Computed values

rVV10 gives tetragonal NbRh$_2$Fe in P4/mmm, no. 123 (remark: without LO-TO splitting) a highest zone-center phonon of 216 cm-1.
PET-OMat-S (machine-learned potential) gives Zr2IrRh3 in R-3m (remark: without LO-TO splitting) a highest zone-center phonon of 298 cm-1.